Calculated properties

RuPd3Ir2Si3 in Amm2 by HSE06 -> calculated electronic band gap 0.00 eV
B2 RuTi in #221, [110]–[001] shear strain: +2.25% by LDA -> calculated electronic band gap 0.00 eV [experiment: unstrained RuTi (B2, Pm-3m): band gap 0 eV (a metal, no gap)]
AsSc4Te2Ti in #10 by PBEsol+SOC (remark: not the ground state) -> calculated electronic band gap 0.00 eV
AlCo3Ga2 in #139, I4/mmm chemical order, 67% hetero-pairs by MS-B86bl -> calculated electronic band gap 0.00 eV